{"compound": "Cd2SeI2", "space_group": "Cmc21", "method": "r2SCAN+D4", "remark": "the crystal is unstable", "reaction energy for release of solid iodine [eV per I atom]": 1.05}